crystal  case  functional  remark  result
amorphous Ta2O5 film with TiN(001) top and bottom electrodes  Ta atom (bonded to 5 O at 1.94 to 2.23 Å and 1 N at 2.01 Å; 2.1 Å into the amorphous Ta2O5 from the electrode's outer plane) in a stack  r2SCAN  one small model of the interface  net atomic charge of Ta from Bader analysis of the ground state 2.77 e; screening charge (electrons gained) on the core-hole atom in bands within roughly 1 eV of EF 0.66
tantalum interstitial in amorphous TiB2  atom relaxed after insertion at the largest voids, unweighted mean over sites  r2SCAN  a learned potential made the glass  QB(Ta) at the TS of the lowest-Ea hop 1.16 e; Bader atomic volume of Ta at the saddle point of the lowest-barrier jump 14.0 Å^3; local moment on the Ta atom at the top of the lowest migration barrier 0 μ_B; Ta nearest-neighbor distance in the transition state of the easiest hop 2.23 Å
bare C54-phase TiSi2(001)  Ta atom (bonded to 5 N) of intact adsorbed Ta(NMe2)5, coverage = 0.64/nm2  r²SCAN on r²SCAN+rVV10 geometries  the thin slab distorts; the surface is metastable, as it has a lower form; at best metastable, as a reacted form is lower; a charge-transfer final state, so the main line may lie higher  q_Bader(Ta) with the core hole (hole charge included) 2.17 e; ΔN_Bader of the adsorbate (core-hole state minus ground state, overestimates charge transfer) 0.78
amorphous HfO2 capacitor with TaN(001) electrodes and 4.8 excess O atoms per nm²  Ta atom (bonded to 1 H at 1.88 Å, 1 O at 2.06 Å and 5 N at 2.11 to 2.40 Å; bonded to the added H; 0.4 Å outside the electrode's outer plane) at H on O's site (1.9 Å into the amorphous HfO2 from the electrode's outer plane) in a stack  r2SCAN  one small model of the interface; the stack has a lower, rebuilt form; includes a wider rearrangement of the stack; atoms move off their sites  net atomic charge of Ta from Bader analysis of the ground state 2.21 e